First-principles data

At the GGA-PBEsol level, Cd4ZnSTe4 [No. 160] (-0.5% biaxial strain in the (11-20) plane) shows a softest optical mode frequency at q = 0 (negative if unstable) of 21.29 1/cm.

At the GGA-PBEsol level, InGaAl2O6 [No. 148] (-1% uniaxial strain along [0001]) shows a softest optical mode frequency at q = 0 (negative if unstable) of 121.0 1/cm, an isotropic average of the lattice thermal conductivity tensor at 300 K of 9.240 W m⁻¹ K⁻¹, a κ_lat ⊥ c at 300 K of 10.23 W m⁻¹ K⁻¹, a κL along the c axis at 300 K of 7.265 W m⁻¹ K⁻¹ and a mean phonon thermal conductivity κph at 300 K, excluding phonon-isotope scattering of 9.258 W m⁻¹ K⁻¹.

According to DFT-LDA, Sn2Ge3C [No. 44] has a softest optical mode frequency at q = 0 (negative if unstable) of 47.42 1/cm.

At the GGA-PBEsol level, In4Ga2P3As3 [No. 156] (at 1 GPa) (remark: doubtful: differences from other cells or methods may come from unequal k-meshes, smearings or other settings) shows a softest optical mode frequency at q = 0 (negative if unstable) of 30.16 1/cm.

According to HSE06 hybrid DFT, Cu2HgBrCl2I [No. 1] (+1.6% biaxial strain in the (001) plane) has a softest optical mode frequency at q = 0 (negative if unstable) of 31.97 1/cm.

According to GGA-PBEsol, CuInSnTe4 [No. 82] has a softest optical mode frequency at q = 0 (negative if unstable) of 47.24 1/cm.

At the HSE06 hybrid DFT level, Cu2Al [No. 65] (remark: doubtful: it relaxed to a cell whose proportions differ from the given one's by over 8%) shows a softest optical mode frequency at q = 0 (negative if unstable) of 74.71 1/cm.

At the r2SCAN meta-GGA level, beta-Ti3Au shows a softest optical mode frequency at q = 0 (negative if unstable) of 106.2 1/cm.